| Formula | Symmetry | Case | Functional | Remark | Result |
|---|---|---|---|---|---|
| 4H-silicon carbide | - | Nb incorporated on the C sublattice, on the 2a site with 4 Si neighbours at a mean 1.89 Å | HSE06 | - | zero-phonon energy for electron capture at a centre of charge +2 1.82 eV; Franck–Condon relaxation energy on electron trapping by the +2 charge state 0.28 eV; average phonon energy ⟨ħω⟩ for electron trapping at a defect of charge +2 81 meV; lower bound on the HR factor for electron capture at charge +2 3.5; classical CC-diagram barrier to nonradiative electron trapping by a defect of charge +2 2.09 eV; PL peak position for radiative electron capture by the +2 charge state 1.54 eV |
| alpha-beryllium oxide | - | P incorporated on the O sublattice | r2SCAN with HSE06 band edges | this method missed its lab check on levels | zero-phonon energy for electron capture at a centre of charge 0 5.04 eV; Franck–Condon relaxation energy on electron trapping by the 0 charge state 1.15 eV; average phonon energy ⟨ħω⟩ for electron trapping at a defect of charge 0 110 meV; lower bound on the HR factor for electron capture at charge 0 10.5; classical CC-diagram barrier to nonradiative electron trapping by a defect of charge 0 3.29 eV; emission FWHM at 300 K for electron capture in charge state 0 0.85 eV |
| GaAl7N8 | Cm | Mg on Al's site, an ordered alloy, on the 2a site with 4 N neighbours at a mean 1.90 Å | HSE06 | not checked against measurements | zero-phonon energy for electron capture at a centre of charge 0 4.62 eV; Franck–Condon relaxation energy on electron trapping by the 0 charge state 0.67 eV; average phonon energy ⟨ħω⟩ for electron trapping at a defect of charge 0 75 meV; lower bound on the HR factor for electron capture at charge 0 8.9; classical CC-diagram barrier to nonradiative electron trapping by a defect of charge 0 5.78 eV; PL peak position for radiative electron capture by the 0 charge state 3.94 eV |
| cadmoselite (cadmium selenide) | - | Cu incorporated on the Cd sublattice | HSE06 | this method missed its lab check on levels | zero-phonon energy for electron capture at a centre of charge 0 0.93 eV; Franck–Condon relaxation energy on electron trapping by the 0 charge state 0.20 eV; average phonon energy ⟨ħω⟩ for electron trapping at a defect of charge 0 20 meV; lower bound on the HR factor for electron capture at charge 0 10.0; classical CC-diagram barrier to nonradiative electron trapping by a defect of charge 0 0.70 eV; PL peak position for radiative electron capture by the 0 charge state 0.74 eV |
| AsGeSe | Pnna, No. 52 | Ru interstitial | DD-RSH-CAM | a lower state may be missing; this method missed its lab check on levels | zero-phonon energy for electron capture at a centre of charge +1 1.49 eV; Franck–Condon relaxation energy on electron trapping by the +1 charge state 0.40 eV; average phonon energy ⟨ħω⟩ for electron trapping at a defect of charge +1 16 meV; classical CC-diagram barrier to nonradiative electron trapping by a defect of charge +1 0.76 eV; PL peak position for radiative electron capture by the +1 charge state 1.10 eV; emission FWHM at 300 K for electron capture in charge state +1 0.34 eV |
| Si2ON2 | Cmc21 | interstitial Pd | r2SCAN with HSE06 band edges | a lower state may be missing | zero-phonon energy for electron capture at a centre of charge +1 4.07 eV; Franck–Condon relaxation energy on electron trapping by the +1 charge state 1.18 eV; average phonon energy ⟨ħω⟩ for electron trapping at a defect of charge +1 67 meV; classical CC-diagram barrier to nonradiative electron trapping by a defect of charge +1 1.76 eV; emission FWHM at 300 K for electron capture in charge state +1 0.71 eV |
| ordered In$_{0.125}$Al$_{0.875}$N | Cm, No. 8 | C incorporated on the In sublattice, an ordered alloy | DD-RSH-CAM | a charge may not be stable; this method missed its lab check on levels | zero-phonon line (ZPL) for hole capture at q = 0 4.35 eV; relaxation energy E$_{rel}$ (hole capture, initial charge 0) 1.27 eV; mean phonon energy ħω for hole capture at q = 0 79 meV; S (Huang–Rhys, lower bound) for h⁺ capture at q = 0 16.1; classical nonradiative hole-trapping barrier (defect charge 0 before capture) 1.87 eV; luminescence peak if a centre of charge 0 captures a hole radiatively 3.08 eV |
| molybdenite (molybdenum disulfide) | P6$_3$/mmc, No. 194 | Ru interstitial | r2SCAN+rVV10 with HSE06 band edges | a lower state may be missing | zero-phonon line (ZPL) for hole capture at q = -1 0.82 eV; relaxation energy E$_{rel}$ (hole capture, initial charge -1) 0.06 eV; emission linewidth at 300 K for hole capture by the -1 charge state 0.13 eV |
| cubic scandium oxide | - | Na interstitial | r2SCAN with HSE06 band edges | a lower state may be missing; the carriers may be the host's own | zero-phonon line (ZPL) for hole capture at q = 0 4.92 eV; relaxation energy E$_{rel}$ (hole capture, initial charge 0) 1.08 eV; mean phonon energy ħω for hole capture at q = 0 60 meV; S (Huang–Rhys, lower bound) for h⁺ capture at q = 0 17.9; classical nonradiative hole-trapping barrier (defect charge 0 before capture) 3.43 eV; emission linewidth at 300 K for hole capture by the 0 charge state 0.66 eV |
| ordered Hf$_{0.5}$Zr$_{0.5}$O$_2$ | Cmmm, No. 65 | Ta interstitial | HSE06 | a lower state may be missing; an unsure finite-size correction; a charge may not be stable; this method missed its lab check on levels | zero-phonon line (ZPL) for hole capture at q = +4 3.29 eV; relaxation energy E$_{rel}$ (hole capture, initial charge +4) 1.11 eV; mean phonon energy ħω for hole capture at q = +4 73 meV; S (Huang–Rhys, lower bound) for h⁺ capture at q = +4 15.2; classical nonradiative hole-trapping barrier (defect charge +4 before capture) 1.08 eV; luminescence peak if a centre of charge +4 captures a hole radiatively 2.18 eV |
| rhombohedral yttrium oxyfluoride | - | P incorporated on the O sublattice | r2SCAN with HSE06 band edges | this method missed its lab check on levels | zero-phonon energy for electron capture at a centre of charge 0 3.36 eV; Franck–Condon relaxation energy on electron trapping by the 0 charge state 0.98 eV; average phonon energy ⟨ħω⟩ for electron trapping at a defect of charge 0 52 meV; lower bound on the HR factor for electron capture at charge 0 19.0; classical CC-diagram barrier to nonradiative electron trapping by a defect of charge 0 1.44 eV; emission FWHM at 300 K for electron capture in charge state 0 0.61 eV |
| α-germanium telluride | R3m, No. 160 | Co incorporated on the Ge sublattice | r2SCAN+rVV10 with HSE06 band edges | this method missed its lab check on levels | zero-phonon line (ZPL) for hole capture at q = -3 0.48 eV; relaxation energy E$_{rel}$ (hole capture, initial charge -3) 0.16 eV; emission linewidth at 300 K for hole capture by the -3 charge state 0.22 eV |
| zinc-blende aluminum arsenide | F$\bar{4}$3m, No. 216 | Ru incorporated on the Al sublattice | r2SCAN with HSE06 band edges | - | zero-phonon energy for electron capture at a centre of charge +1 1.07 eV; Franck–Condon relaxation energy on electron trapping by the +1 charge state 0.23 eV; average phonon energy ⟨ħω⟩ for electron trapping at a defect of charge +1 33 meV; lower bound on the HR factor for electron capture at charge +1 7.1; classical CC-diagram barrier to nonradiative electron trapping by a defect of charge +1 0.77 eV; emission FWHM at 300 K for electron capture in charge state +1 0.27 eV |
| alpha-Ga2O3 | R-3c | Pd on Ga's site | HSE06 | - | zero-phonon line (ZPL) for hole capture at q = 0 2.72 eV; relaxation energy E$_{rel}$ (hole capture, initial charge 0) 1.16 eV; mean phonon energy ħω for hole capture at q = 0 63 meV; S (Huang–Rhys, lower bound) for h⁺ capture at q = 0 18.6; classical nonradiative hole-trapping barrier (defect charge 0 before capture) 0.52 eV; luminescence peak if a centre of charge 0 captures a hole radiatively 1.55 eV |
| CuAu-ordered Ga$_{0.5}$Al$_{0.5}$As | P$\bar{4}$m2, No. 115 | Bi incorporated on the Al sublattice, an ordered alloy | DD-RSH-CAM | - | zero-phonon line (ZPL) for hole capture at q = 0 1.05 eV; relaxation energy E$_{rel}$ (hole capture, initial charge 0) 0.14 eV; mean phonon energy ħω for hole capture at q = 0 29 meV; S (Huang–Rhys, lower bound) for h⁺ capture at q = 0 4.9; classical nonradiative hole-trapping barrier (defect charge 0 before capture) 1.46 eV; luminescence peak if a centre of charge 0 captures a hole radiatively 0.91 eV |
| bixbyite In2O3 | Ia-3 | interstitial Ru | r2SCAN with HSE06 band edges | a lower state may be missing; an unsure finite-size correction | zero-phonon line (ZPL) for hole capture at q = +2 1.52 eV; relaxation energy E$_{rel}$ (hole capture, initial charge +2) 0.64 eV; mean phonon energy ħω for hole capture at q = +2 53 meV; S (Huang–Rhys, lower bound) for h⁺ capture at q = +2 11.9; classical nonradiative hole-trapping barrier (defect charge +2 before capture) 0.30 eV; emission linewidth at 300 K for hole capture by the +2 charge state 0.49 eV |
| cristobalite-like germanium diselenide | I$\bar{4}$2d, No. 122 | vanadium incorporated on the Ge sublattice | DD-RSH-CAM | this method missed its lab check on levels | zero-phonon energy for electron capture at a centre of charge 0 2.25 eV; Franck–Condon relaxation energy on electron trapping by the 0 charge state 0.41 eV; average phonon energy ⟨ħω⟩ for electron trapping at a defect of charge 0 28 meV; lower bound on the HR factor for electron capture at charge 0 14.7; classical CC-diagram barrier to nonradiative electron trapping by a defect of charge 0 2.09 eV; PL peak position for radiative electron capture by the 0 charge state 1.84 eV |
| zinc-blende BP | F-43m | Mg on B's site | DD-RSH-CAM | this method missed its lab check on levels | zero-phonon energy for electron capture at a centre of charge 0 1.32 eV; Franck–Condon relaxation energy on electron trapping by the 0 charge state 0.15 eV; average phonon energy ⟨ħω⟩ for electron trapping at a defect of charge 0 78 meV; lower bound on the HR factor for electron capture at charge 0 1.9; classical CC-diagram barrier to nonradiative electron trapping by a defect of charge 0 2.30 eV; PL peak position for radiative electron capture by the 0 charge state 1.17 eV |
| Ge4Se3S | P-1 | Zr on Ge's site, an ordered alloy, on the 2i site with 1 S + 2 Se neighbours at a mean 2.53 Å | HSE06 | a lower state may be missing | zero-phonon energy for electron capture at a centre of charge +2 0.94 eV; Franck–Condon relaxation energy on electron trapping by the +2 charge state 0.20 eV; average phonon energy ⟨ħω⟩ for electron trapping at a defect of charge +2 23 meV; lower bound on the HR factor for electron capture at charge +2 9.0; classical CC-diagram barrier to nonradiative electron trapping by a defect of charge +2 0.67 eV; PL peak position for radiative electron capture by the +2 charge state 0.74 eV |
| ordered Sc$_{0.125}$Al$_{0.875}$N | Cm, No. 8 | Re incorporated on the Sc sublattice, an ordered alloy | HSE06 | - | zero-phonon energy for electron capture at a centre of charge +2 2.77 eV; Franck–Condon relaxation energy on electron trapping by the +2 charge state 0.72 eV; average phonon energy ⟨ħω⟩ for electron trapping at a defect of charge +2 86 meV; lower bound on the HR factor for electron capture at charge +2 8.4; classical CC-diagram barrier to nonradiative electron trapping by a defect of charge +2 1.46 eV; PL peak position for radiative electron capture by the +2 charge state 2.05 eV |
| bixbyite dysprosium oxide | - | Cu interstitial | r2SCAN with HSE06 band edges | a lower state may be missing; the carriers may be the host's own | zero-phonon energy for electron capture at a centre of charge +2 4.10 eV; Franck–Condon relaxation energy on electron trapping by the +2 charge state 1.44 eV; emission FWHM at 300 K for electron capture in charge state +2 0.71 eV |
| BN | F-43m | As on N's site | r2SCAN with HSE06 band edges | - | zero-phonon energy for electron capture at a centre of charge +1 4.71 eV; Franck–Condon relaxation energy on electron trapping by the +1 charge state 0.52 eV; average phonon energy ⟨ħω⟩ for electron trapping at a defect of charge +1 136 meV; lower bound on the HR factor for electron capture at charge +1 3.8; classical CC-diagram barrier to nonradiative electron trapping by a defect of charge +1 8.39 eV; emission FWHM at 300 K for electron capture in charge state +1 0.63 eV |
| alpha-alumina | R$\bar{3}$c, No. 167 | Ta interstitial | DD-RSH-CAM | a lower state may be missing; the guest may have taken a host atom's site; this method missed its lab check on levels | zero-phonon line (ZPL) for hole capture at q = +3 5.74 eV; relaxation energy E$_{rel}$ (hole capture, initial charge +3) 2.33 eV; luminescence peak if a centre of charge +3 captures a hole radiatively 3.42 eV; emission linewidth at 300 K for hole capture by the +3 charge state 0.97 eV |
| B-niobium pentoxide | C2/c, No. 15 | C interstitial | r2SCAN with HSE06 band edges + a polaron self-interaction correction | a lower state may be missing | zero-phonon line (ZPL) for hole capture at q = +3 3.22 eV; relaxation energy E$_{rel}$ (hole capture, initial charge +3) 0.84 eV; mean phonon energy ħω for hole capture at q = +3 87 meV; S (Huang–Rhys, lower bound) for h⁺ capture at q = +3 9.6; classical nonradiative hole-trapping barrier (defect charge +3 before capture) 1.69 eV; emission linewidth at 300 K for hole capture by the +3 charge state 0.66 eV |
| C | Fd-3m | Mn on C's site | DD-RSH-CAM | this method missed its lab check on levels | zero-phonon line (ZPL) for hole capture at q = -1 3.27 eV; relaxation energy E$_{rel}$ (hole capture, initial charge -1) 0.05 eV; luminescence peak if a centre of charge -1 captures a hole radiatively 3.22 eV; emission linewidth at 300 K for hole capture by the -1 charge state 0.12 eV |
| zircon (ZrSiO$_4$) | - | As incorporated on the Si sublattice | r2SCAN with HSE06 band edges | this method missed its lab check on levels | zero-phonon line (ZPL) for hole capture at q = -1 3.93 eV; relaxation energy E$_{rel}$ (hole capture, initial charge -1) 1.38 eV; mean phonon energy ħω for hole capture at q = -1 67 meV; S (Huang–Rhys, lower bound) for h⁺ capture at q = -1 20.7; classical nonradiative hole-trapping barrier (defect charge -1 before capture) 1.19 eV; emission linewidth at 300 K for hole capture by the -1 charge state 0.77 eV |
| cubic SrTiO3 | Pm-3m | Zr on Sr's site | DD-RSH-CAM | - | zero-phonon line (ZPL) for hole capture at q = +1 3.87 eV; relaxation energy E$_{rel}$ (hole capture, initial charge +1) 1.01 eV; mean phonon energy ħω for hole capture at q = +1 93 meV; S (Huang–Rhys, lower bound) for h⁺ capture at q = +1 10.9; classical nonradiative hole-trapping barrier (defect charge +1 before capture) 2.03 eV; luminescence peak if a centre of charge +1 captures a hole radiatively 2.86 eV |
| zinc-blende GeSi | F-43m | Cr on Ge's site | HSE06 | this method missed its lab check on levels | zero-phonon line (ZPL) for hole capture at q = -1 0.65 eV |
| rhombohedral antimony telluride | - | Ti incorporated on the Sb sublattice | r2SCAN+rVV10 with HSE06 band edges | an unsure finite-size correction; this method missed its lab check on levels | zero-phonon line (ZPL) for hole capture at q = 0 0.22 eV; relaxation energy E$_{rel}$ (hole capture, initial charge 0) 0.10 eV |
| ZnTe | F-43m | H on Te's site | r2SCAN+rVV10 with HSE06 band edges | this method missed its lab check on levels | zero-phonon line (ZPL) for hole capture at q = -2 1.74 eV; relaxation energy E$_{rel}$ (hole capture, initial charge -2) 0.35 eV; mean phonon energy ħω for hole capture at q = -2 28 meV; classical nonradiative hole-trapping barrier (defect charge -2 before capture) 1.39 eV; emission linewidth at 300 K for hole capture by the -2 charge state 0.33 eV |
| t-zirconia | - | Cu incorporated on the Zr sublattice | r2SCAN with HSE06 band edges | this method missed its lab check on levels | zero-phonon energy for electron capture at a centre of charge -1 3.70 eV; Franck–Condon relaxation energy on electron trapping by the -1 charge state 0.88 eV; average phonon energy ⟨ħω⟩ for electron trapping at a defect of charge -1 54 meV; lower bound on the HR factor for electron capture at charge -1 16.4; classical CC-diagram barrier to nonradiative electron trapping by a defect of charge -1 2.25 eV; emission FWHM at 300 K for electron capture in charge state -1 0.58 eV |
| ferroelectric orthorhombic hafnium oxide | - | Ca incorporated on the Hf sublattice | r2SCAN with HSE06 band edges + a polaron self-interaction correction | a charge may not be stable | zero-phonon energy for electron capture at a centre of charge -1 4.98 eV; Franck–Condon relaxation energy on electron trapping by the -1 charge state 1.14 eV; average phonon energy ⟨ħω⟩ for electron trapping at a defect of charge -1 52 meV; lower bound on the HR factor for electron capture at charge -1 21.9; classical CC-diagram barrier to nonradiative electron trapping by a defect of charge -1 3.21 eV; emission FWHM at 300 K for electron capture in charge state -1 0.66 eV |